Task: estimate the MACE-MPA-0 (machine-learned potential) result for a neutral B vacancy (4-fold site) in EuB3O6 (space group C2/c) (40-atom cell, from the pure elements).
Answer: defect formation enthalpy ΔH_f 9.36 eV

Task: estimate the DFT-PBEsol result for a neutral Co-on-Hf antisite (8-fold site) in Hf3RhCo2 (space group P4/mmm) (24-atom cell, from the pure elements).
Answer: defect formation enthalpy ΔH_f 1.54 eV

Q: What does DFT-r2SCAN give for a neutral arsenic vacancy (V_As) in InGa2N2As (space group Imm2) (30 atoms per supercell, pure elements as reference)?
A: The defect formation enthalpy ΔH_f is -1.15 eV.

Task: estimate the PET-OMAD-S (machine-learned potential) result for a neutral V-on-Ge antisite in V6IrGe (space group Pm-3) (32-atom cell, from the pure elements).
Answer: defect formation enthalpy ΔH_f 1.15 eV